Simulation summary

α-cristobalite SiO2(101) with 4.9 single silanols per nm², reaction O-WCl4* + Si2H6 → O-WHCl3* + SiH2(SiH3)Cl (ligand swap with a co-reactant; following O-H* + WCl5 → O-WCl4* + HCl; the grafted W is bonded to one O and one OH of the surface), 1.63 nm² cell by transition-state theory on rev-vdW-DF2//r2SCAN+rVV10 (remark: not checked against measurements; the reference surface relaxed to a lower form) → log rate (base 10, s⁻¹ per free site) with the gas at 1 Torr as the initial state, at 100 °C -5.8, log rate (base 10, s⁻¹ per free site) with the gas at 1 Torr as the initial state, at 200 °C -4.0, log rate (base 10, s⁻¹ per free site) with the gas at 1 Torr as the initial state, at 300 °C -2.8, log rate (base 10, s⁻¹ per free site) with the gas at 1 Torr as the initial state, at 400 °C -2.0, lg(k/s⁻¹), adsorbed state → TS, at 100 °C 0.8, lg(k/s⁻¹), adsorbed state → TS, at 200 °C 3.3
hydroxylated anatase TiO<sub>2</sub>(001) slab with 4.7 terminally bound OH per nm² of surface, Ti atom (in ClHOTi; bonded to O and Cl, and to 2 O of the surface) of the adsorbed product of the step (O)2TiCl2* + H2O → (O)2TiCl(OH)* + HCl (earlier: TiCl4 binds at O-H and loses Cl as HCl, then the grafted group loses Cl as HCl to another O-H), coverage 0.78 per nm² by r2SCAN on r2SCAN+rVV10 geometries (remark: the real surface's full reconstruction is left out; the product may have lower forms) → ground-state q<sub>Bader</sub>(Ti) 2.20 e, final-state partial charge on Ti from Bader analysis, including the charge of the core hole 2.00 e, number of electrons gained by the adsorbate on core-hole formation from Bader analysis, which overestimates the charge transfer 0.69
alpha-alumina, Ge<sub>Al</sub>-V<sub>O</sub> associate, net spin 1 μB at charge 0 and 0 μB at charge -1 by HISS (remark: this method missed its lab check) → (-1/0) level relative to the valence band maximum 6.77 eV, (-1/0) level's depth below the conduction band minimum 2.68 eV
chromium adatom on tungsten (110) by RPBE (remark: the same calculation in r2SCAN+rVV10 missed its lab check on barriers; functionals disagree on its spin) → minimum activation energy for surface diffusion by hopping 0.430 eV
borosilicate glass with four B to 15 Si (modelled as Si30B8O72), one HF molecule, at one cell's lowest site, centred 2.7 Å from the nearest atom of the undisturbed glass, closest contact H to O 1.73 Å by rev-vdW-DF2 on r2SCAN+rVV10 geometries (remark: not checked against measurements; the glass is a bond-switching model) → E(host + dissolved gas) − E(host) − E(free gas) -0.48 eV
β-Si3N4 in P63/m, interstitial Au, charge +1, no free-carrier scattering, 1e20 defects/cm³, averaged over directions by HSE06 (partly with r2SCAN force constants) + T-matrix and Boltzmann transport (remark: the same calculation in r2SCAN missed its lab check on dopants that give free carriers; the defect's scattering is probably a little low; this method makes the pure crystal's conductivity far too high) → excess thermal resistivity at 300 K 3.6 m K/kW
elementary step NiCl<sub>2</sub>(ads) + H(ads) → NiCl(ads) + HCl(ads) on NiSi(111) (Ni/Si termination) precovered with 2.6 H atoms/nm², 1.16 nm² cell by r2SCAN+rVV10//rev-vdW-DF2 (remark: the same calculation in rev-vdW-DF2 missed its lab check on clean surfaces' barriers; the layer rearranges into a higher form than its reference, and a lower one may exist; it may split as it lands; the barrier may be too low, as DFT didn't follow the whole path) → transition-state energy relative to the separately adsorbed reactants 1.36 eV
diamond-cubic germanium, In<sub>Ge</sub>-V<sub>Ge</sub> associate, at the measured lattice, charge 0, spin 1/2, about C2h symmetry, nucleus: Ge with 4 Ge at 2.45 to 2.46 Å, 6.34 Å from the atom with the most spin, mean of 2 alike by HSE06 (remark: probably depends on the cell's size; sensitive to the k-mesh) → ∫(ρ↑ − ρ↓) dV over the atom's Voronoi cell 0.007 electrons, PAW-sphere s spin population of the atom 0.002 electrons, PAW-sphere p spin population of the atom 0.002 electrons
cubic zinc telluride, Sn<sub>Zn</sub> center, net spin 1 μB at charge +1 and 0 μB at charge 0 by DD-r2SCAN (remark: such values missed their lab check) → vertical transition energy for radiative electron capture, initial charge state +1 1.06 eV, vertical electron photoionization energy of the defect in charge state 0 1.60 eV, vertical emission energy for radiative capture of a hole by the defect in charge state 0 0.89 eV, vertical photoionisation energy for hole release from charge state +1 1.43 eV
AlClI* → AlCl* + I* on the Al-terminated NiAl(100) surface by harmonic transition-state theory on optB88-vdW//rev-vdW-DF2 (remark: the same calculation in rev-vdW-DF2 missed its lab check on barriers; the saddle is mainly another motion than the bond's breaking) → log10 of the forward rate constant in s⁻¹ at 200 °C 12.1, log10 of the forward rate constant in s⁻¹ at 300 °C 12.1, log10 of the forward rate constant in s⁻¹ at 400 °C 12.1, base-10 logarithm of the per-site reverse rate constant in s⁻¹ at 300 °C and unit coverages 6.5
monoclinic HfO2 in P21/c, interstitial Ir, charge +2, spin 1/2, about Ci symmetry, nucleus: O with 3 Hf at 2.04 to 2.12 Å, 4.99 Å from the atom with the most spin, mean of 2 alike by HSE06 → ¹⁷O principal hyperfine coupling constant (smallest in magnitude) -0.51 MHz, ¹⁷O HFC principal value A<sub>ii</sub> (second largest in magnitude) -0.53 MHz, principal component of A(¹⁷O) with the largest absolute value -2.57 MHz, core spin-polarisation contribution to A<sub>iso</sub>(¹⁷O) 0.45 MHz
4H-silicon carbide, Cl<sub>C</sub>-N<sub>i</sub> associate, 4H polytype, charge -1, spin 1/2, on the hexagonal site of C, about Cs symmetry, nucleus: C with 4 Si at 1.83 to 1.90 Å, 1.9 Å from the atom with the most spin, mean of 3 alike by PBEsol on HSE06 geometries → ¹³C Fermi contact term a 45.2 MHz, ¹³C anisotropic hyperfine parameter b (A∥ = a + 2b) 3.96 MHz, ∫(ρ↑ − ρ↓) dV over the atom's Voronoi cell 0.051 electrons
reaction AlH(CH3)2* → Al(CH3)2* + H* on Al-terminated γ-TiAl(110) precovered with 4.4 N(CH3)2 per nm², 1.37 nm² cell by harmonic transition-state theory on r2SCAN+rVV10//rev-vdW-DF2 (remark: the same calculation in rev-vdW-DF2 missed its lab check on clean surfaces' barriers; the layer rearranges into a higher form than its reference, and a lower one may exist; the slab's lower magnetic state isn't used) → base-10 logarithm of the per-site reverse rate constant in s⁻¹ at 300 °C and unit coverages 4.8, decadic logarithm of the reactive sticking coefficient at 300 °C in the absence of blocking by the layer 0.0
zircon-type ZrSiO<sub>4</sub>, P<sub>i</sub> center by r2SCAN (remark: the guest may have taken a host atom's site) → QTAIM charge of the P atom with the defect in the +5 charge state 3.91 e
CH<sub>3</sub>(a) → CH<sub>2</sub>(a) + H(a) on Al-terminated Al<sub>3</sub>Ti(110) predosed to a coverage of 12.1 C atoms/nm², 1.4 nm² cell by harmonic transition-state theory on RPBE//rev-vdW-DF2 (remark: the surface itself rearranges; the layer rearranges into a lower form than its reference; the layer has a lower arrangement that the search missed; counts from the reactant's rearranged layer; the search may have missed a lower arrangement of the layer; may include a further rebuilding of the surface) → log10 of the forward rate constant in s⁻¹ at 200 °C 0.5, log10 of the forward rate constant in s⁻¹ at 300 °C 2.6, log10 of the forward rate constant in s⁻¹ at 400 °C 4.1
surface reaction SiCl<sub>3</sub>F_ads → SiCl<sub>2</sub>F_ads + Cl_ads on C54-type TiSi<sub>2</sub>(131) terminated by both Si and Ti atoms (axis convention a < b < c) by optB88-vdW//rev-vdW-DF2 (remark: the same calculation in rev-vdW-DF2 missed its lab check) → activation barrier relative to the adsorbed reactant 0.26 eV, E<sub>TS</sub> − E(gas-phase reactant) -0.59 eV